As measured, MgO (Fm-3m) has a density of 3.6 g/cm³ (periclase, 298 K) and a cohesive energy of 1013 kJ/mol, or 5.25 eV per atom (sum over several changes of state). We ran r²SCAN+rVV10 on rock-salt magnesium monoxide and found that its volumetric mass density is 3.62 g/cm³, its energy above the convex hull of competing phases is -1578 meV atom⁻¹ and its E_coh is 5.36 eV/atom.

When hafnium pyroarsenate (C2/c) is calculated with r²SCAN, the volumetric mass density is 3.84 g/cm³, the energy above the convex hull of competing phases is 13 meV atom⁻¹ and the E_coh is 5.26 eV/atom.

When LiNi7Mo8O32 (P2) is calculated with r²SCAN, the volumetric mass density is 4.87 g/cm³, the energy above the convex hull of competing phases is 11 meV atom⁻¹ and the E_coh is 5.40 eV/atom.

When Sc2Hf3Ir3Cu2Sn2Sb3 (P3m1) is calculated with r²SCAN, the volumetric mass density is 10.56 g/cm³, the energy above the convex hull of competing phases is 41 meV atom⁻¹, the E_coh is 5.53 eV/atom and the D(E_F) is 0.12 per eV per atom.